[r2SCAN+rVV10] Cr-Pt-Au compound CrPt6Au (P4/mmm), Ga_Au defect, 1/4 substitution: density of states within about 0.4 eV of the Fermi level = 0.982 states/eV per atom, spin polarisation near the Fermi level = 28.65 %, largest spin moment on one atom = 2.942 μB
[hybrid DFT (HSE06)] C5NbSi4 (I-4m2), neutral Va_C defect (site 2 of 3), 50 atoms/cell (remark: doubtful: the cells may differ in a second way, such as a distortion that only some of them made, so their differences needn't come from the stated change): density of states within about 0.4 eV of the Fermi level = 0.204 states/eV per atom
[OFR2] ordered Hf2.5Zr0.5Co (Cm): density of states within about 0.4 eV of the Fermi level = 1.183 states/eV per atom
[rVV10] Hf2ZrTaS8 (hafnium zirconium tantalum sulfide) (P2/m): density of states within about 0.4 eV of the Fermi level = 0.303 states/eV per atom
[vdW-DF-C09] Ru7CoAl8 (Cmmm), neutral Al vacancy (next to 8 Ru), 32-atom cell: density of states within about 0.4 eV of the Fermi level = 0.866 states/eV per atom
[SOGGA] CGeSi8 (Imm2), neutral Va_Si defect (site 2 of 8), 50 atoms/cell: density of states within about 0.4 eV of the Fermi level = 0.083 states/eV per atom
[vdW-DF3-opt1] Nb-Mo-Cu-Al compound Nb3Mo3CuAl (R3), Au_Cu defect, 1/4 substitution: density of states within about 0.4 eV of the Fermi level = 1.073 states/eV per atom
[DFT (r2SCAN)] IrRhGe4 (Fddd): density of states within about 0.4 eV of the Fermi level = 0.372 states/eV per atom
[DFT-PBEsol] MoSiC2 (P1) (remark: doubtful: it relaxed to a cell whose proportions differ from the given one's by over 8%): density of states within about 0.4 eV of the Fermi level = 0.407 states/eV per atom
[SOGGA11] bcc tantalum metal, Hf_Ta defect, 1/32 substitution: density of states within about 0.4 eV of the Fermi level = 1.338 states/eV per atom
[DFT (r2SCAN)] V-Mo compound VMo7 (P4/mmm), Cr_Mo defect (site 2 of 4), 1/28 substitution: density of states within about 0.4 eV of the Fermi level = 0.533 states/eV per atom
[MS1] ScPd4ZnGa2 (Immm): density of states within about 0.4 eV of the Fermi level = 0.355 states/eV per atom
[hybrid DFT (HSE06)] beta-AuTi3, Ta_Ti defect, 1/24 substitution: density of states within about 0.4 eV of the Fermi level = 0.612 states/eV per atom
[N12] Pt3SSe7V (Pm), neutral Va_Se defect (site 6 of 7), 24 atoms/cell: density of states within about 0.4 eV of the Fermi level = 0.329 states/eV per atom, spin polarisation near the Fermi level = 22.86 %, net spin moment of the cell = 2.139 μB, largest spin moment on one atom = 1.082 μB
[hybrid DFT (HSE06)] TiRh5 (Cmmm), Mn substituting for Ti, 1 in 6: density of states within about 0.4 eV of the Fermi level = 0.697 states/eV per atom, spin polarisation near the Fermi level = 4.39 %, net spin moment of the cell = 2.149 μB, largest spin moment on one atom = 4.248 μB
[DFT (r2SCAN)] La6YS8 (lanthanum yttrium sulfide) (I4/mmm), neutral Va_La defect, 30 atoms/cell (remark: doubtful): density of states within about 0.4 eV of the Fermi level = 0.377 states/eV per atom
[DFT-PBEsol] V2FeS4 (C2/m): density of states within about 0.4 eV of the Fermi level = 0.716 states/eV per atom, spin polarisation near the Fermi level = -12.94 %, largest spin moment on one atom = 0.708 μB, energy of mixing from V3S4 and Fe3S4 in the C2/m structure = -28.01 meV/atom
[DFT-PBEsol] Zr-Al compound Zr2Al (Cmcm): density of states within about 0.4 eV of the Fermi level = 0.940 states/eV per atom, shear modulus (Hill average) = 57.46 GPa, Young's modulus (Hill average) = 146.9 GPa, Poisson's ratio (Hill average) = 0.278, longitudinal speed of sound in a polycrystal = 5.671 km/s, transverse speed of sound in a polycrystal = 3.145 km/s
[r2SCAN+rVV10] BaAuGe (barium gold germanide) (P213): density of states within about 0.4 eV of the Fermi level = 0.451 states/eV per atom
[DFT-PBEsol] O2SbSc2 (I4/mmm), Ge_Sb defect, 1/5 substitution: density of states within about 0.4 eV of the Fermi level = 0.158 states/eV per atom
[hybrid DFT (HSE06)] Co2ZrSi2 (cobalt zirconium silicide) (I4/mmm), Ga_Zr defect, 1/5 substitution: density of states within about 0.4 eV of the Fermi level = 0.285 states/eV per atom
[OFR2] CoPdRu2Si6W2 (Fmm2): density of states within about 0.4 eV of the Fermi level = 0.359 states/eV per atom
[DFT-PBEsol] Ti4Co7Ge6 (Im-3m), Re substituting for Ti, 1 in 8: density of states within about 0.4 eV of the Fermi level = 0.814 states/eV per atom
[DFT (r2SCAN)] HfNb2TiO8 (Pmm2), neutral Nb vacancy (site 1 of 2), 24-atom cell: density of states within about 0.4 eV of the Fermi level = 0.462 states/eV per atom